First-principles data

- rutile HfO2 [P42/mnm], (001) surface, 4.8 Å film: PBE conduction band minimum below the vacuum level 2.23 eV [measured: HfO2 (phase not stated): electron affinity = 2.5 eV]